Within HSE06 hybrid DFT, Ca replacing Ba (Ca_Ba) (next to 3 O) in Ba6IrO2 (No. 12) (1 in 18) is found to have a substitution energy of 0.05 eV.